Computed values

We ran DD-PBE0 on In4AlPAs4 (Imm2) and found that its calculated band-gap energy is 0.64 eV. We ran DFT-r2SCAN on W3MoS8 (Pmm2) (remark: doubtful: it includes the strain energy of another functional's geometry) and found that its formation enthalpy is -0.92 eV/atom. When rocksalt magnesium telluride is calculated with DFT-PBEsol, the incompressibility is 50 GPa. We ran r2SCAN+D3(BJ) on Mg6TeS5 (Cm) and found that its calculated direct band gap is 3.145 eV. When Ca2AgAs (Fm-3m, #225) is calculated with DFT-PBEsol (remark: without LO-TO splitting), the highest-frequency Γ mode without LO–TO splitting is 187 cm⁻¹. In experiments on AlN (2H, P63mc) at ambient pressure, the band gap is 6.2 eV (300 K). We ran OFR2 on AlN (P42/mnm) (at 12 GPa) and found that its calculated band-gap energy is 4.26 eV. We ran DFT-HSE06 on Rb4AlGa3Si2Ge2 (Imm2, #44) (remark: doubtful) and found that its average electron effective mass is 0.25 mₑ. We ran BEEF-vdW on MgCd2Hg2Se5 (R3m, #160) and found that its formation enthalpy is -0.53 eV/atom. When Y4O (Pm-3m, #221) is calculated with DFT-PBEsol, the formation enthalpy is -1.14 eV/atom. We ran DFT-r2SCAN on K2CdSnS4 (C2, #5) (-0.8% [010] uniaxial strain) (remark: without LO-TO splitting) and found that its highest-frequency Γ mode without LO–TO splitting is 351 cm⁻¹. When NiPtF6 (R-3) is calculated with DFT-r2SCAN, the min. optical phonon freq. at Γ (imag. as negative) is 158.3 cm⁻¹. We ran N12 on RbGeH3 (germylrubidium) (P21/m, #11) (remark: doubtful) and found that its average electron effective mass is 0.38 mₑ. We ran DFT-PBEsol on Mg4LaCd (P4/mmm) and found that its V/N is 24.1 Å³/atom. Experiment gives unstrained CaO (NaCl type, Fm-3m) a smallest direct gap of 6.88 eV (single crystal, 2 K, direct gap at X point). When rock-salt CaO (Fm-3m) (-1% biaxial strain in the (110) plane) is calculated with PBEsol0, the calculated direct band gap is 6.333 eV, the ΔE vs. the undeformed cell is 2.261 meV per atom and the average in-plane normal stress (+ tensile, − compressive) is -2.695 GPa. As measured, LiAlSiO4 (α-eucryptite) has a refractive index of 1.572 (single crystal, at 589 nm, single value). We ran HSE06+BSE on LiAlSiO4 (I-4) and found that its lowest direct exciton binding energy is 1.200 eV, its energy of the lowest optically active exciton is 6.319 eV and its refractive index n at 589 nm with electron-hole interaction is 1.667. When Ta3W5 (Pmm2) is calculated with r2SCAN+SOC, the formation enthalpy is 0.05 eV/atom. When Al5N2P3 (R3m, #160) (-0.8% [11-20] uniaxial strain) is calculated with DFT-PBEsol, the V/N is 16.0 Å³/atom. When Pd2RhIn3 (P-3m1) is calculated with DFT-r2SCAN, the V/N is 17.1 Å³/atom. When KAgSe (P4/nmm, #129) is calculated with DFT-HSE06, the min. optical phonon freq. at Γ (imag. as negative) is 50.59 cm⁻¹. When Zn5SSe4 (R3m, #160) is calculated with DFT-PBEsol (remark: doubtful), the phonon thermal conductivity along the c-axis at 300 K is 12.15 W m-1 K-1. When Hf4PbGeAs6 (I-42m) is calculated with DFT-HSE06, the incompressibility is 114 GPa. When KPbSb (P63mc, #186) is calculated with DFT-r2SCAN (remark: without LO-TO splitting), the highest-frequency Γ mode without LO–TO splitting is 151 cm⁻¹. When SiSn (P-6m2, #187) (+2% equibiaxial strain in (0001), other strain components zero) is calculated with SCAN (remark: doubtful: the gap is so narrow that the bands may be crossed or inverted), the calculated direct band gap is 0.137 eV. When TiPtCu (P4/nmm, #129) is calculated with DFT-PBEsol, the formation enthalpy is -0.59 eV/atom. When RbFeS2 (C2/c, #15) is calculated with PBEsol+SOC, the net spin moment is 0.00 μB/atom. We ran DFT-r2SCAN on K2PbSSe (P21/m, #11) and found that its V/N is 36.5 Å³/atom. When TlAlS2 (C2/c) is calculated with DFT-HSE06 (remark: doubtful: it relaxed to a cell whose proportions differ from the given one's by over 8%), the formation enthalpy is -0.98 eV/atom. When CaNiLiGa (R3m) is calculated with DFT-PBEsol, the incompressibility is 49 GPa. When Ca3AgIn2 (P4/mmm, #123) is calculated with GAM (remark: doubtful), the N(E) within ~0.2 eV of E_F is 0.543 states/eV per atom. We ran DFT-r2SCAN on Y3ScC2S2 (P3m1) and found that its V/N is 18.2 Å³/atom. We ran DFT-PBEsol on ScRhFeCd (F-43m, #216) (remark: without LO-TO splitting) and found that its highest-frequency Γ mode without LO–TO splitting is 221 cm⁻¹. We ran optPBE-vdW on TiWGe2Si2 (F222, #22) and found that its N(E) within ~0.4 eV of E_F is 0.374 states/eV per atom.